Calculated properties

Mn4/Ti(0001), most stable three-dimensional or standing geometry by DFT-PBEsol (remark: the program warned about an electronic state; the slab's magnetism may be an artefact; its magnetic state differs between methods) → shortest Mn-Mn distance within the cluster 2.34 Å, shortest distance to a surface Ti atom 2.35 Å, net Hirshfeld spin moment on the cluster 3.5 μB, adhesion energy against the free cluster frozen in this shape (positive if bound) 9.30 eV
a 3-atom Mn cluster on bare CoSi2(111), ending in a Si-Co-Si trilayer, lowest flat-lying form by r2SCAN+rVV10 (remark: the flat form may be barely stable, or a saddle; the flat form isn't level) → shortest Mn-Mn distance within the cluster 2.53 Å, shortest distance to a surface Si atom 2.32 Å, net Bader charge on the cluster 1.40 e, net Hirshfeld spin moment on the cluster 6.7 μB, adhesion energy against the free cluster frozen in this shape (positive if bound) 9.20 eV